r2SCAN-D4//ωB97X-D3(BJ) predicts that the gas-phase dissociative ionization e⁻ + Ni(dmap)2 → Ni(dmap)⁺ + dmap + 2 e⁻ (dmap: 1-dimethylamino-2-propoxo) (remark: not checked against measurements) has a thermodynamic threshold (T = 0 K) of 10.66 eV.

ωB97M-V//ωB97X-D3(BJ) predicts that the gas-phase dissociative ionization e⁻ + AlHEt → AlH⁺ + C2H5 + 2 e⁻ (remark: not checked against measurements) has a thermodynamic threshold (T = 0 K) of 9.79 eV.

r2SCAN-D4//ωB97X-D3(BJ) predicts that the gas-phase dissociative electron attachment e⁻ + SiEt2Cl2 → SiEtCl2⁻ + C2H5 (remark: not checked against measurements) has a thermodynamic threshold (T = 0 K) of 1.47 eV.

r2SCAN-D4//ωB97X-D3(BJ) predicts that the gas-phase ion-pair dissociation e⁻ + CH<sub>2</sub>FCHF<sub>2</sub> → CH<sub>2</sub>FCF<sub>2</sub>⁺ + H⁻ + e⁻ (parent molecule: 1,1,2-trifluoroethane) (remark: not checked against measurements) has a thermodynamic threshold (T = 0 K) of 11.70 eV.

PBE0-D3(BJ)//ωB97X-D3(BJ) predicts that the gas-phase dissociative ionization e⁻ + SnCl(OH)3 → SnCl(OH)2 + OH⁺ + 2 e⁻ (remark: not checked against measurements) has a thermodynamic threshold (T = 0 K) of 16.48 eV.

ωB97M-V//ωB97X-D3(BJ) predicts that the gas-phase dissociative ionization e⁻ + MoHCl2 → MoCl2⁺ + H + 2 e⁻ (remark: not checked against measurements) has a thermodynamic threshold (T = 0 K) of 11.16 eV.

r2SCAN-D4//ωB97X-D3(BJ) gives the gas-phase DI channel e⁻ + NHCl → 2e⁻ + NCl⁺ + H (remark: not checked against measurements) a thermodynamic threshold (T = 0 K) of 14.21 eV.

CCSD(T)//ωB97X-D3(BJ) predicts that the gas-phase ion-pair dissociation e⁻ + MoCl(NH<sub>2</sub>) → Mo(NH<sub>2</sub>)⁺ + Cl⁻ + e⁻ (remark: not checked against measurements) has a thermodynamic threshold (T = 0 K) of 7.66 eV.

ωB97M-V//ωB97X-D3(BJ) gives the electron-attachment-induced fragmentation of vapor-phase CrBr<sub>4</sub> into CrBr<sub>3</sub>⁻ and neutral Br (remark: not checked against measurements; unsure, as CCSD(T) disagrees) a thermodynamic threshold (T = 0 K) of -2.45 eV.

CCSD(T)//ωB97X-D3(BJ) gives the gas-phase dissociative electron attachment e⁻ + InMe2(NSi2H6) → InMe2 + NSi2H6⁻ (remark: not checked against measurements) a thermodynamic threshold (T = 0 K) of 0.79 eV.

ωB97M-V//ωB97X-D3(BJ) predicts that the gas-phase dissociative ionization e⁻ + WCl5(OiPr) → WCl5⁺ + OiPr + 2 e⁻ (remark: not checked against measurements) has a thermodynamic threshold (T = 0 K) of 11.56 eV.

ωB97M-V//ωB97X-D3(BJ) predicts that the gas-phase ion-pair dissociation e⁻ + MoBr<sub>5</sub> → MoBr<sub>4</sub>⁺ + Br⁻ + e⁻ (remark: not checked against measurements) has a thermodynamic threshold (T = 0 K) of 6.36 eV.

ωB97M-V//ωB97X-D3(BJ) predicts that the gas-phase dissociative electron attachment e⁻ + AlMe2(NMe3) → AlMe(NMe3) + CH3⁻ (remark: not checked against measurements) has a thermodynamic threshold (T = 0 K) of 2.15 eV.

B2GP-PLYP-D3(BJ)//ωB97X-D3(BJ) predicts that the gas-phase DI channel e⁻ + HfF<sub>2</sub>Cl<sub>2</sub> → 2e⁻ + HfFCl<sub>2</sub>⁺ + F (remark: not checked against measurements) has a thermodynamic threshold (T = 0 K) of 14.74 eV.

PBE0-D3(BJ)//ωB97X-D3(BJ) gives gas-phase NH<sub>2</sub>⁺ formation via e⁻ + WO(NH<sub>2</sub>) → WO + NH<sub>2</sub>⁺ + 2e⁻ (remark: not checked against measurements; a ground state's spin is unsure) a thermodynamic threshold (T = 0 K) of 15.18 eV.

PBE0-D3(BJ)//ωB97X-D3(BJ) predicts that the gas-phase dissociative electron attachment e⁻ + As(SiMe3)Cl2 → AsCl2⁻ + SiMe3 (remark: not checked against measurements; a ground state's spin is unsure) has a thermodynamic threshold (T = 0 K) of 1.03 eV.

B2GP-PLYP-D3(BJ)//ωB97X-D3(BJ) predicts that dissociative electron capture by gaseous SeF<sub>5</sub> to give SeF<sub>4</sub> + F⁻ (remark: not checked against measurements) has a thermodynamic threshold (T = 0 K) of -2.20 eV.

CCSD(T)//ωB97X-D3(BJ) predicts that dissociative electron capture by gaseous PCl<sub>3</sub> to give PCl<sub>2</sub> + Cl⁻ (remark: not checked against measurements) has a thermodynamic threshold (T = 0 K) of -0.30 eV.

ωB97M-V//ωB97X-D3(BJ) predicts that the gas-phase dissociative ionization e⁻ + GaCl2(NMe2) → GaCl(NMe2) + Cl⁺ + 2 e⁻ (remark: not checked against measurements) has a thermodynamic threshold (T = 0 K) of 17.35 eV.

CCSD(T)//ωB97X-D3(BJ) gives the gas-phase dissociative ionization e⁻ + SiH3(nPr) → SiH3 + nPr⁺ (rearranged) + 2 e⁻ (remark: not checked against measurements) a thermodynamic threshold (T = 0 K) of 10.88 eV.

B2GP-PLYP-D3(BJ)//ωB97X-D3(BJ) predicts that the gas-phase ion-pair formation e⁻ + GaMe2(OEt) → GaMe(OEt)⁺ + CH3⁻ + e⁻ (remark: not checked against measurements) has a thermodynamic threshold (T = 0 K) of 9.56 eV.

ωB97M-V//ωB97X-D3(BJ) predicts that the gas-phase DI channel e⁻ + CuCl(C<sub>2</sub>H<sub>4</sub>) → 2e⁻ + Cu(C<sub>2</sub>H<sub>4</sub>)⁺ + Cl (remark: not checked against measurements) has a thermodynamic threshold (T = 0 K) of 10.95 eV.

ωB97M-V//ωB97X-D3(BJ) predicts that the gas-phase dissociative ionization e⁻ + TaMe3 → TaMe2⁺ + CH3 + 2 e⁻ (remark: not checked against measurements; a ground state's spin is unsure; spin-contaminated) has a thermodynamic threshold (T = 0 K) of 9.77 eV.

PBE0-D3(BJ)//ωB97X-D3(BJ) predicts that the gas-phase ion-pair formation e⁻ + GaH(NMe2)2 → Ga(NMe2)2⁺ + H⁻ + e⁻ (remark: not checked against measurements) has a thermodynamic threshold (T = 0 K) of 8.99 eV.